Computed values

Compound & Symmetry & Case & Method & Remark & Result \\
\hline
orthorhombic ordered AlP$_{0.875}$As$_{0.125}$ & Amm2 & Hg incorporated on the Al sublattice (HgAl) (site 6 of 6), 1 in 16 & r²SCAN & doubtful & total magnetic moment per cell 0.333 μB; maximum local spin moment 0.053 μB \\
tetragonal In$_3$PtY$_4$(110) slab & P4/mmm & 10.0 Å film & HSE & - & theoretical band gap 0.00 eV \\
Sr2FeTaO6 & P21/c & - & r²SCAN & not the ground state & maximum local spin moment 4.081 μB \\
tetragonal Ba$_2$La$_4$O$_2$Sb$_3$(101) slab & I4/mmm & 14.5 Å film & GGA-PBEsol & - & work function φ 2.38 eV \\